Calculated properties

Within DFT-PBEsol, substitutional arsenic on the germanium site (9-fold site) in trigonal Pd₆Ge₂Si (#143) (1 out of 6) is found to have a substitution energy E_sub of 0.49 eV.